Calculated properties

[r²SCAN] Ge (germanium), potassium in an interstitial position: nearest-neighbor K-Ge distance (charge state +1) = 2.66 angstrom